Calculated properties

formula	system	method	remark	EA_ad [eV]
gaseous Cr(CO)3(NMe3)	name: tricarbonyl(trimethylamine)chromium	ωB97M-V//ωB97X-D3(BJ)	not checked against measurements	0.34
gaseous ZnMe2(NCMe)	name: (acetonitrile)dimethylzinc	CCSD(T)//ωB97X-D3(BJ)	not checked against measurements; the ion is at best metastable; a dipole-bound anion wouldn't show in this basis	-0.15